Calculations on BaCd3S4 [Pm-3m] with DFT-PBE yield a calculated density of 5.057 g/cc, a mean NN distance of 2.914 Å, an a-axis length of 5.828 Å and an average distance from the S site to its 6 nearest neighbors of 2.914 Å.

With DFT-PBE, we obtain for Al2GaP2As [P3m1] a calculated density of 3.316 g/cc, a mean NN distance of 2.401 Å, an a-axis length of 3.947 Å, a unit-cell parameter c of 9.671 Å and an average distance from the Al site to its 4 nearest neighbors of 2.411 Å.

Calculations on MgBaF4 [R-3m] with DFT-PBEsol yield a calculated density of 4.468 g/cc, a mean NN distance of 2.222 Å, an a-axis length of 4.078 Å, a unit-cell parameter c of 18.40 Å and an average distance from the Mg site to its 8 nearest neighbors of 2.296 Å. As measured, MgBaF4 (orthorhombic, Cmc21) has a density of 4.539 g/cm³ (293 K, X-ray density).

Calculations on Hg2MgSe3 [Immm] with DFT-PBEsol yield a calculated density of 8.208 g/cc, a mean NN distance of 2.766 Å, an a-axis length of 4.002 Å, a b of 5.544 Å, a unit-cell parameter c of 12.08 Å and an average distance from the Hg site to its 6 nearest neighbors of 2.844 Å.

Calculations on RbH8GaN4 [P4/n] with DFT-PBEsol yield a calculated density of 2.656 g/cc, a mean NN distance of 1.225 Å, an a-axis length of 7.258 Å, a unit-cell parameter c of 5.206 Å and an average distance from the Ga site to its 4 nearest neighbors of 1.913 Å.

Calculations on TiO2 [Fd-3m] with DFT-PBEsol yield a calculated density of 1.826 g/cc, a mean NN distance of 1.807 Å, an a-axis length of 8.344 Å and an average distance from the Ti site to its 4 nearest neighbors of 1.807 Å. Experiment gives TiO2 (tetragonal 4/mmm) a density of 4250 kg/m³ (single crystal).

With DFT-PBEsol, we obtain for Ag6NAs [P-6m2] a calculated density of 9.277 g/cc, a mean NN distance of 2.460 Å, an a-axis length of 4.437 Å, a unit-cell parameter c of 7.727 Å and an average distance from the Ag site to the atoms in its nearest-neighbour shell of 2.740 Å.

Calculations on Ni3Fe3Mn2 [Pmm2] with DFT-PBEsol (remark: doubtful) yield a calculated density of 8.932 g/cc, a mean NN distance of 2.426 Å, an a-axis length of 2.450 Å, a b of 7.956 Å, a unit-cell parameter c of 4.325 Å and an average distance from the Ni site to its 12 nearest neighbors of 2.467 Å.

Calculations on AlW3 [Pm-3n] with DFT-PBEsol yield a calculated density of 15.81 g/cc, a mean NN distance of 2.550 Å, an a-axis length of 4.954 Å and an average distance from the W site to its 14 nearest neighbors of 2.878 Å.

Calculations on In5N4As [R3m] with DFT (LDA) yield a calculated density of 6.846 g/cc, a mean NN distance of 2.183 Å, an a-axis length of 3.595 Å, a unit-cell parameter c of 45.83 Å and an average distance from the N site to its 4 nearest neighbors of 2.168 Å.

Calculations on Ge2NI [Pmn21] with rev-vdW-DF2 yield a calculated density of 5.511 g/cc, a mean NN distance of 2.209 Å, an a-axis length of 3.637 Å, a b of 11.29 Å, a unit-cell parameter c of 4.201 Å and an average distance from the I site to its 2 nearest neighbors of 2.853 Å.

Calculations on Fe2GeC4 [Fd-3m] with DFT-PBEsol yield a calculated density of 5.695 g/cc, a mean NN distance of 1.921 Å, an a-axis length of 8.153 Å and an average distance from the C site to the atoms in its nearest-neighbour shell of 1.904 Å.

With DFT-PBEsol, we obtain for Sc3BAlN5 [Cm] a calculated density of 3.903 g/cc, a mean NN distance of 1.869 Å, an a-axis length of 10.79 Å, a b of 2.971 Å, a unit-cell parameter c of 7.565 Å and a lattice angle β of the conventional cell of 121.6 degrees.

Calculations on simple cubic Se (pressure: 4 GPa) with DFT-PBEsol yield a calculated density of 6.340 g/cc, a mean NN distance of 2.745 Å and a shortest interatomic distance involving Se of 2.745 Å. In the lab, Se (phase not stated) at ambient pressure shows a density of 4.81 g/cm³ (printed as specific gravity).

With DFT-PBEsol, we obtain for Mg2GeTiO6 [P4/mmm] a calculated density of 4.186 g/cc, a mean NN distance of 2.000 Å, an a-axis length of 3.763 Å, a unit-cell parameter c of 7.429 Å and an average distance from the Ge site to its 6 nearest neighbors of 1.856 Å.

Calculations on Mg2AsI [R3m] with PBE+D3(BJ) yield a calculated density of 3.393 g/cc, a mean NN distance of 2.602 Å, an a-axis length of 4.405 Å, a unit-cell parameter c of 21.89 Å and an average distance from the I site to its 3 nearest neighbors of 2.929 Å.

Calculations on In3B5N8 [Pmm2] with rev-vdW-DF2 yield a calculated density of 4.575 g/cc, a mean NN distance of 1.545 Å, an a-axis length of 5.514 Å, a b of 6.045 Å, a unit-cell parameter c of 5.559 Å and an average distance from the In site to its 3 nearest neighbors of 2.033 Å.

Calculations on Cs2SnI6 [Fm-3m] with DFT-r2SCAN yield a calculated density of 4.584 g/cc, a mean NN distance of 3.175 Å, an a-axis length of 11.84 Å and an average distance from the Sn site to its 6 nearest neighbors of 2.885 Å. In experiments on it, a = 11.628 Å (cubic, powder, 298 K, XRD Rietveld refinement).

With PBE+D3(BJ), we obtain for HfSnS2Se2 [P-3m1] a calculated density of 6.178 g/cc, a mean NN distance of 2.626 Å, an a-axis length of 3.692 Å, a unit-cell parameter c of 11.82 Å and an average distance from the Hf site to its 6 nearest neighbors of 2.662 Å.

With DFT-PBEsol, we obtain for ordered Ge1.5Sn1.5N4 [C2] a calculated density of 6.308 g/cc, a mean NN distance of 1.889 Å, an a-axis length of 9.977 Å, a b of 7.177 Å, a unit-cell parameter c of 6.974 Å and a lattice angle β of the conventional cell of 133.7 degrees.

With DFT-PBE, we obtain for Pt3PdGe2Si2 [Pm] a calculated density of 11.54 g/cc, a mean NN distance of 2.476 Å, an a-axis length of 5.806 Å, a b of 3.627 Å, a unit-cell parameter c of 6.104 Å and a lattice angle β of the conventional cell of 90.08 degrees.

Calculations on SiO2 [Ima2] (pressure: 16 GPa) with DFT-PBEsol yield a calculated density of 3.058 g/cc, a mean NN distance of 1.610 Å, a shortest O–neighbor distance in the first coordination shell of 1.605 Å, a maximum distance from O to its first-shell neighbors of 1.617 Å and a relative volume change of -40.27 %. As measured, SiO2 (phase not stated) at ambient pressure has a density of 2.65 g/cm³ (crystalline).

With DFT-PBE, we obtain for W2TeO9 [Cmmm] a calculated density of 5.845 g/cc, a mean NN distance of 1.913 Å, an a-axis length of 7.433 Å, a b of 12.77 Å, a unit-cell parameter c of 3.826 Å and an average distance from the Te site to its 6 nearest neighbors of 1.925 Å.

With DFT-PBEsol, we obtain for Ta2Be [I4/mcm] a calculated density of 14.19 g/cc, a mean NN distance of 2.509 Å, an a-axis length of 5.991 Å, a unit-cell parameter c of 4.837 Å and an average distance from the Be site to its 10 nearest neighbors of 2.527 Å. As measured, it has a = 6.01, c = 4.89 Å (C16).